Computed values

Task: estimate the r²SCAN+rVV10//rev-vdW-DF2 result for bond cleavage in N$_{2}$O* yielding N$_{2}$* and O* on the (111) facet of Ir after preadsorption of 1.9 C5H4Et per nm² (supercell area of 1.61 nm²) (remark: not checked against measurements).
Answer: surface reaction energy ΔE, each adsorbate in its own cell -2.11 eV

Q: What does DFT-r2SCAN give for a Ga atom (bonded to 4 O; 3.57 Å from the defect) at an O vacancy holding two H (charge +2; as one H on metal and a hydroxyl; the missing O was bonded to 2 Ga and 1 Zn; nearest metals Ga at 1.8 Å, Ga at 1.9 Å, Zn at 2.6 Å, Ga at 2.9 Å and Ga at 3.7 Å) in amorphous mixed oxide of indium, gallium and zinc in the atomic proportions 1:4:1 (remark: not checked against measurements; a learned potential made the glass; without the cell's charged background, about 0.2 eV higher per unit of positive charge; with the core hole its sign may differ)?
A: The initial-state Ga 1s core-level binding energy shift relative to the Ga average in the defect-free film is 0.11 eV and the change in the atom's initial-state Ga 1s binding energy on introducing the defect is 0.14 eV.

Q: What does r²SCAN+rVV10 on rescaled rev-vdW-DF2 geometries give for subsurface nitrogen occupying an interstitial position in Rh(100) (3 N* per cell, areal density 5.2 nm⁻², weakest-binding one moved to its minimum-energy site 2.15–4.3 Å under the surface, other N* staying adsorbed) (remark: the same calculation in rev-vdW-DF2 missed its lab check on pure metals)?
A: The ΔE relative to on-surface N is 2.20 eV.

Q: What does r²SCAN+rVV10 give for bare hexagonal La$_{2}$O$_{3}$(0001) after exchange of 3.3 O/nm², each for 2 Br (1.20 nm² supercell) (remark: a rebuilt layer, which a real surface needn't reach)?
A: The mean QTAIM (Bader) atomic charge of added Br bonded to 3 La is -0.70 e and the mean Br-La bond length for added bromine bonded to 3 La is 3.074 Å.

Task: estimate the DFT-r2SCAN result for an O atom (neighbours Zn at 1.92 Å (which has 4 O), Zn at 1.94 Å (4 O), In at 2.08 Å (5 O), Zn at 2.08 Å (4 O); 2.96 Å from the defect) at an O vacancy holding one H (charge +1; as H on metal; the missing O was bonded to 1 In and 3 Zn; nearest metals Zn at 1.8 Å, In at 2.1 Å, Zn at 2.5 Å, Zn at 2.6 Å and Zn at 2.9 Å) in amorphous In-Zn oxide (In:Zn = 1:3) (remark: such values missed their lab check; a learned potential made the glass).
Answer: ¹⁷O quadrupolar coupling constant C_Q -3.10 MHz and electric-field-gradient (EFG) asymmetry η 0.32

Q: What does DFT-r2SCAN give for Y on Al's site next to a vacancy of O in α-Al2O3 (space group R-3c) (net spin 0 μB at charge 0 and 1 μB at charge -1) (remark: such energies were too low in their lab check)?
A: The vertical excitation energy from the defect level to the CBM, initial charge state -1 is 2.31 eV and the vertical photoluminescence energy for hole capture at charge -1 is 4.84 eV.

Q: What does PBEsol on HSE06 geometries give for a substitutional osmium impurity at the hafnium site in monoclinic hafnium oxide (charge +1, spin 3/2, about C1 symmetry, nucleus: Hf with 7 O at 2.04 to 2.21 Å, 3.19 Å from the atom with the most spin) (remark: hardly checked against measurements for such a metal; the isotropic part lacks core polarization)?
A: The ¹⁷⁷Hf Fermi contact hyperfine interaction is 12.0 MHz and the ¹⁷⁷Hf anisotropic hyperfine parameter b (A∥ = a + 2b) is 0.83 MHz.

Task: estimate the one-shot HSE06 on r²SCAN+rVV10 orbitals and geometries result for a free-standing (101) slab of polar orthorhombic (Pca21) Hf$_{0.5}$Zr$_{0.5}$O$_{2}$ with 8 cation layers (c-axis polarization, alternating hafnium and zirconium planes, HF uptake of 1 per 37 Å² per side) (remark: not checked against measurements).
Answer: total energy of the corresponding bulk phase relative to the bulk m-phase (P21/c) 66.1 meV per cation

Task: estimate the r²SCAN+rVV10 result for monolayer MoS2, after adsorbing 2.9 H per nm² (1.40 nm² cell) (remark: a rebuilt layer, which a real surface needn't reach).
Answer: mean QTAIM (Bader) atomic charge of added H bonded to 2 Mo -0.26 e and mean H-Mo bond length for added hydrogen bonded to 2 Mo 1.863 Å

Q: What does r²SCAN+rVV10 give for the band of the skeletal bend at CH bonded to two C and N (mixed with the rock of CH3 bonded to C; Ru-N stretch of N bonded to two C and Ru; the highest in wavenumber of 3 such; one mode per cell) at the reacting site after the step SiH3(NiPr2) → SiH3* + NiPr2* on adsorbate-free Ru(0001) (1.0 nm² surface cell) (remark: such values missed their lab check in r2SCAN+rVV10; the product may have lower forms)?
A: The band position (harmonic approximation) is 429 cm-1 and the ω$_{harm}$ (D in place of H) is 366 cm-1.

Q: What does PBEsol on HSE06 geometries give for a defect pair of a substitutional antimony dopant and a substitutional gold dopant in diamond cubic silicon (charge 0, spin 1, about C3v symmetry, nucleus: Si with 3 Si at 2.31 to 2.35 Å and 1 Au at 2.39 Å, 2.39 Å from the atom with the most spin, mean of 3 alike) (remark: the ground state is unsure)?
A: The N↑ − N↓ in the atom's Voronoi cell is 0.209 electrons.

Q: What does DFT-r2SCAN give for CdTe:Li (F-43m, N_Li = 4.5×10²⁰ cm⁻³, 3.12% of Cd sites) (neutral dopants in a periodic supercell, undoped r2SCAN+rVV10 lattice parameters) (remark: the same calculation in HSE06 missed its lab check)?
A: The SOC-induced change in optical effective mass (undoped host, rigid bands, same hole concentration) is 8 %.

Task: estimate the DFT-HSE06 result for near-interfacial oxygen vacancy in the HfO$_{2}$/GaAs(110) system (0.8 Å into the amorphous HfO2 from interface 1, the upper (110) face of GaAs against HfO2, at a site bonded to 1 Ga + 2 Hf) (remark: one site in one model; one charge is only metastable; a lower structure may be missing; this method missed its lab check).
Answer: +2/0 trap level above the valence band edge of amorphous HfO$_{2}$ 3.26 eV and (+2/0) charge transition level below the CBM of amorphous HfO$_{2}$ 2.29 eV

Q: What does LAK ΔSCF on r²SCAN geometries give for an N atom (bonded to 5 Ti at 2.03 to 2.20 Å; 2.9 Å from the defect's centre; in the electrode's outer plane) at O on N's site (in the electrode's outer plane) in a stack of m-phase ZrO$_{2}$(010) film between TiN(001) contacts (remark: atoms' shifts narrowly missed their lab check; one small model of the interface; the stack has a lower, rebuilt form; the stack's own moments are left out)?
A: The N 1s core-level shift (CLS) referenced to the same atom in the defect-free cell is -0.07 eV.

Q: What does optB88-vdW//rev-vdW-DF2 give for the reaction MoH2Cp2(g) + 6 O3(g) → Mo(s) + 8 CO2(g) + 2 CO(g) + 6 H2(g) (remark: this method missed its lab check, putting depositions too far uphill)?
A: The ZPE-uncorrected reaction energy (electronic energies only) is -42.65 eV, the free energy change of the reaction at 200 °C, 1 bar of each gas is -49.04 eV, the free energy change of the reaction at 300 °C, 1 bar of each gas is -50.22 eV and the free energy change of the reaction at 400 °C, 1 bar of each gas is -51.41 eV.

Q: What does optB88-vdW//rev-vdW-DF2 give for AlCl4* → AlCl3* + Cl* on Al/Ru-terminated RuAl(110) (remark: this method puts whole depositions too far uphill)?
A: The surface reaction energy ΔE, each adsorbate in its own cell is -0.45 eV.